Calculated properties

compound	space group	system	functional	remark	result
AgO	P42/mmc	(101) surface, 8.3 Å film	GGA-PBEsol	-	work function 5.5 eV
HfTiCN	R3m	-	vdW-DF-cx	-	density of states within about 0.2 eV of the Fermi level 0.293 states/eV per atom; mean Fermi velocity 6.786 10⁵ m/s
monoclinic gallium monotelluride	C2/m	2D sheet, 1 layer	PBE+D3	doubtful: the k-mesh, or the interpolation on it, may be too coarse	electron affinity 3.7 eV
ZnCuSSe	P3m1	(11-20) face, 5.7 Å film	GGA-PBE	-	mean distance to the nearest neighbour 2.288 Å; distance between the film's outermost nuclei 4.093 Å; shortest distance between two atoms 2.215 Å
NiAs-type NiTe	P63/mmc	Cu substituting for Ni, under +0.5% of biaxial strain in the (0001) plane, 1 in 16	GGA-PBEsol	-	substitution energy 0.4 eV
3C-carborundum	-	(110) face, 12.4 Å film, hydrogen-capped	GGA-PBE	-	surface energy relative to the bulk and H2 molecules -0.093 J/m²
B20 nickel monosilicide	-	(001) face, 9.0 Å film	GGA-PBE	-	density of states within about 0.2 eV of the Fermi level 0.358 states/eV per atom
Zn17Lu2	R-3m	Al on the Zn site (10-fold site), 1 in 34	GGA-PBEsol	-	substitution energy 0.1 eV
Li3Cl2I	I4/mmm	(110) face, 13.7 Å film	GGA-PBEsol	-	mean distance to the nearest neighbour 2.522 Å; distance between the film's outermost nuclei 11.87 Å; shortest distance between two atoms 2.392 Å
SnZnAu2Te4	I-42m	-	GGA-PBEsol	-	density of states within about 0.4 eV of the Fermi level 0.253 states/eV per atom
Cs2K2Ag2SbBi	Pm	-	GGA-PBE	-	mean distance from K to its 15 nearest neighbours 4.152 Å; mean distance from Cs to its 15 nearest neighbours 4.138 Å
SnHfSe2Te2	Pm	2D sheet, 2 layers	r²SCAN+D3(BJ)	-	mean distance to the nearest neighbour 2.734 Å; height between the outermost atoms 10.16 Å; mean spacing of the layers 6.658 Å